- gray arsenic, uniaxial strain ∥ [11-20]: +1.5%: rVV10 DOS within ~0.2 eV of E_F 0.111 states/eV per atom, energy relative to the unstrained structure 1.195 meV/atom, σ_uniaxial (tensile > 0) 1.097 GPa
- trigonal BaGeIrO6 (P312), (0001) biaxial strain, ε = +1%: GGA-PBEsol DOS within ~0.2 eV of E_F 0.628 states/eV per atom, spin polarization near the Fermi level 33.43 %, maximum atom-resolved spin moment 0.921 Bohr magnetons
- orthorhombic AlGaNb6 (Amm2): GGA-PBEsol DOS within ~0.2 eV of E_F 0.602 states/eV per atom
- trigonal LuMgNi2P2 (P-3m1), cell parameters taken from MgLaNi2P2: PBEsol+SOC DOS within ~0.2 eV of E_F 0.596 states/eV per atom
- tetragonal Al3CoNi2 (P4/mmm): WC DOS within ~0.2 eV of E_F 0.502 states/eV per atom
- Mn2AlGa (P4/mmm): GGA-PBEsol DOS within ~0.2 eV of E_F 0.527 states/eV per atom, mean Fermi speed 4.489 10⁵ m/s, spin polarization near the Fermi level -32.37 %, modulus of rigidity (Hill average) 83.39 GPa, Young's modulus (Voigt–Reuss–Hill average) 210.9 GPa, elastic constant C11 240.6 GPa
- 1T-ZrTe2 (P-3m1), +3.6% shear strain between [11-20] and [1-100]: rev-vdW-DF2 DOS within ~0.2 eV of E_F 0.338 states/eV per atom, mean Fermi speed 4.805 10⁵ m/s, energy relative to the unstrained structure 3.380 meV/atom, shear stress 1.041 GPa
- tetragonal C4MoZr4 (I4/m): WC DOS within ~0.2 eV of E_F 0.448 states/eV per atom